Calculated properties

Nb2MoRh (P4/mmm, No. 123)
functional: r2SCAN
states at the Fermi level: 0.78 per eV per atom

La2RhZn16 (R3m, No. 160)
functional: r2SCAN
field gradient Vzz (Rh): 2.16 ×10²¹ V/m²
field gradient's asymmetry (Rh): 0.00

Cs2CaPuI6 (Fm-3m, No. 225)
functional: r2SCAN+rVV10
mean electron mass: 0.54 electron masses

Ba2ScInTe5 (Cmc21, No. 36)
functional: r2SCAN+rVV10
electron mass (along a): 0.20 m_e
electron mass (along c): 0.39 m_e
electron mass (along b): 6.4 m_e

ScMn4P2 (P42/mnm, No. 136)
functional: r2SCAN
mean spins with what they induce (Mn): 2.65 μB

Sr2Mg4AlSn3 (P-4m2, No. 115)
functional: r2SCAN
resistivity times mean free path along worst axis: 338 ×10⁻¹⁶ Ω m²

LaNi4B4 (P42/n, No. 86)
functional: r2SCAN
bulk modulus: 192 GPa

CaNi2Rh3 (P6/mmm, No. 191)
functional: r2SCAN
reflectance (450 nm): 70 %
reflectance (550 nm): 70 %
reflectance (633 nm): 70 %
reflectance (650 nm): 71 %